| Formula | Case | Functional | Remark | Result |
|---|---|---|---|---|
| interface between Mo(110) and Nb<sub>2</sub>O<sub>5</sub>(100) (B-type pentoxide type) | - | r2SCAN+rVV10 with HSE06 band edges | - | electron barrier 0.46 eV |
| 6H SiC(0001)B with an α-MoGe<sub>2</sub>(001) overlayer | - | r2SCAN+rVV10 with HSE06 band edges | this method failed a lab check: a barrier's change between two metals on one substrate | electron barrier 1.94 eV; hole barrier 0.97 eV |
| hexagonal GaS(0001) with a β-W(111) overlayer | - | r2SCAN+rVV10 with HSE06 band edges | this method failed a lab check: a barrier's change between two metals on one substrate | electron barrier 0.52 eV; hole barrier 1.75 eV |
| Er5Si3 on AlN(0001) | - | r2SCAN with HSE06 band edges | this method failed its lab check; 4f levels left out | electron barrier 2.24 eV; hole barrier 3.37 eV |
| TiNi<sub>2</sub>Ga on an AlGaAs<sub>2</sub>(001) substrate | - | r2SCAN with HSE06 band edges | this method failed its lab check | electron barrier 0.67 eV; hole barrier 1.07 eV |
| ScPt on a GaN(0001) substrate | - | r2SCAN with HSE06 band edges | this method failed its lab check | electron barrier 0.46 eV; hole barrier 2.70 eV |
| ScAu on an InP(001) substrate | - | r2SCAN with HSE06 band edges | this method failed its lab check | electron barrier 0.12 eV; hole barrier 1.21 eV |
| Ta<sub>3</sub>B<sub>4</sub> on a c-BN(110) substrate | - | r2SCAN with HSE06 band edges | this method failed its lab check | electron barrier 2.94 eV; hole barrier 2.84 eV |
| interstitial oxygen segregated at the Y<sub>3</sub>Si<sub>5</sub>(0001)/Si(111) interface | 1.3×10¹⁴ atoms/cm² | HSE06 | another sort of site lies lower; an idealized interface; the same calculation in r2SCAN failed its lab check | electron barrier 0.32 eV; hole barrier 0.83 eV |
| Td-WTe<sub>2</sub> contact to ML MoTe<sub>2</sub> | - | r2SCAN+rVV10 with HSE06 band edges | this method failed a lab check: a barrier's change between two contacts, against spectra | electron barrier 1.009 eV; hole barrier 0.367 eV |
| Te in place of As at the interface of Ag(110) on GaAs(110) | 2.2×10¹⁴ per cm² | r2SCAN | a lone dopant may differ; an idealized interface; this method failed its lab check on Si and Ge | electron barrier 0.58 eV; hole barrier 0.38 eV |
| Er3Si5 on Si(001), with segregated Zn | - | r2SCAN with HSE06 band edges | this method failed its lab check; 4f levels left out | electron barrier 0.12 eV; hole barrier 0.99 eV |
| Tb on ZnS(110) | - | r2SCAN with HSE06 band edges | this method failed a lab check: a barrier's change between two contacts on one III–V crystal; this method failed a lab check: a barrier's change between two nitrides or other such compounds on Si or Ge; 4f levels left out | electron barrier 1.14 eV; hole barrier 2.21 eV |
| HfGe on an InP(110) substrate | - | r2SCAN with HSE06 band edges | this method failed its lab check | electron barrier 0.21 eV; hole barrier 1.13 eV |
| Y<sub>0.7</sub>Ga<sub>0.3</sub>O<sub>0.91</sub>N<sub>0.39</sub>/4H-SiC insulator-semiconductor interface | - | r2SCAN with hybrid band edges | a learned potential made the glass; this method failed a lab check: barrier for electrons | electron barrier -0.15 eV |
| amorphous Sr0.9Hf0.1O1.1 on Si | - | r2SCAN with hybrid band edges | a learned potential made the glass; this method failed its lab check | electron barrier 0.832 eV; hole barrier 2.399 eV |
| Fm-3m Co(111) on P4/nmm SrHBr(001) | - | r2SCAN+rVV10 with HSE06 band edges | this method failed a lab check: a barrier's change between two metals on one substrate | electron barrier 1.78 eV; hole barrier 2.99 eV |
| VPd<sub>2</sub> on a 4H-SiC(0001) substrate | - | r2SCAN with HSE06 band edges | this method failed its lab check | electron barrier 1.37 eV; hole barrier 1.76 eV |
| C-type Lu<sub>2</sub>O<sub>3</sub>(110) with a tetragonal TaP(103) overlayer | - | r2SCAN+rVV10 with HSE06 band edges | this method failed a lab check: a barrier's change between two metals on one substrate | electron barrier 2.29 eV; hole barrier 3.43 eV |
| orthorhombic KCuO<sub>2</sub>(110) with a hexagonal PtSn(10-10) overlayer | - | r2SCAN+rVV10 with HSE06 band edges | this method failed a lab check: a barrier's change between two metals on one substrate | electron barrier 0.55 eV; hole barrier 2.39 eV |
| Sc<sub>0.6</sub>Sn<sub>0.4</sub>O<sub>1.7</sub>/GaN insulator-semiconductor interface | - | r2SCAN with hybrid band edges | a learned potential made the glass; this method failed a lab check: barrier for electrons | electron barrier 0.343 eV |
| ferroelectric orthorhombic HfO<sub>2</sub>(110) with a cubic TmAu(110) overlayer | - | r2SCAN+rVV10 with HSE06 band edges | this method failed a lab check: a barrier's change between two metals on one substrate; 4f levels left out | electron barrier 1.63 eV; hole barrier 4.41 eV |
| ZrC on a CdS(000-1) substrate | - | r2SCAN with HSE06 band edges | this method failed a lab check: a barrier's change between two contacts on one III–V crystal; this method failed a lab check: a barrier's change between two nitrides or other such compounds on Si or Ge | electron barrier -0.14 eV; hole barrier 2.31 eV |
| RuZn<sub>3</sub> on a 6H-SiC(000-1) substrate | - | r2SCAN with HSE06 band edges | this method failed its lab check | electron barrier 0.83 eV; hole barrier 2.08 eV |